PuZrH₄ (space group P4/mmm)
functional: DFT (r2SCAN)
formation energy: -0.60 eV per atom

Mg₃MnNi₈ (space group R3m)
functional: DFT (r2SCAN)
formation energy: -0.16 eV per atom

Tl₂TeAt₄ (space group I4/mmm)
functional: r2SCAN+rVV10
formation energy: -0.31 eV per atom

descloizite (PbZnVO₄(OH))
functional: DFT (r2SCAN)
formation energy: -1.92 eV per atom